DFT results

GaAl3P4 (space group P-43m), I-for-P substitution, ordered alloy by DFT (r2SCAN) => distance from the I atom to its nearest neighbour, Al (charge +2) 2.75 Å, displacement of the I atom from the lattice site (charge +2) 0.01 Å, distance from the I atom to its nearest neighbour, Al (charge 0) 2.70 Å, displacement of the I atom from the lattice site (charge 0) 0.06 Å